[binary-encounter-Bethe (BEB) theory on G0W0 levels//ωB97X-D3(BJ)] gaseous TiF2(NMe2), name: (dimethylamido)difluorotitanium (remark: not checked against measurements): total electron-impact ionization cross section at 10 eV = 0.195 Å², total electron-impact ionization cross section at 12 eV = 0.565 Å², total electron-impact ionization cross section at 15 eV = 1.43 Å², total electron-impact ionization cross section at 20 eV = 4.24 Å², total electron-impact ionization cross section at 30 eV = 8.60 Å², total electron-impact ionization cross section at 50 eV = 12.6 Å²
[binary-encounter-Bethe (BEB) theory on G0W0 levels//ωB97X-D3(BJ)] gaseous SnH(NH2), name: amidohydridotin (remark: not checked against measurements): total electron-impact ionization cross section at 10 eV = 0.370 Å², total electron-impact ionization cross section at 12 eV = 1.21 Å², total electron-impact ionization cross section at 15 eV = 2.54 Å², total electron-impact ionization cross section at 20 eV = 4.45 Å², total electron-impact ionization cross section at 30 eV = 6.66 Å², total electron-impact ionization cross section at 50 eV = 7.96 Å²
[binary-encounter-Bethe (BEB) theory on G0W0 levels//ωB97X-D3(BJ)] gaseous Si(NH2)(NMe2)3, name: aminotris(dimethylamino)silane (remark: not checked against measurements): total electron-impact ionization cross section at 10 eV = 0.845 Å², total electron-impact ionization cross section at 12 eV = 2.08 Å², total electron-impact ionization cross section at 15 eV = 5.03 Å², total electron-impact ionization cross section at 20 eV = 12.1 Å², total electron-impact ionization cross section at 30 eV = 22.3 Å², total electron-impact ionization cross section at 50 eV = 30.7 Å²
[binary-encounter-Bethe (BEB) theory on G0W0 levels//ωB97X-D3(BJ)] gaseous W(PF3)3, name: tris(trifluorophosphine)tungsten (remark: not checked against measurements): total electron-impact ionization cross section at 10 eV = 0.639 Å², total electron-impact ionization cross section at 12 eV = 1.60 Å², total electron-impact ionization cross section at 15 eV = 3.09 Å², total electron-impact ionization cross section at 20 eV = 6.82 Å², total electron-impact ionization cross section at 30 eV = 14.0 Å², total electron-impact ionization cross section at 50 eV = 21.1 Å²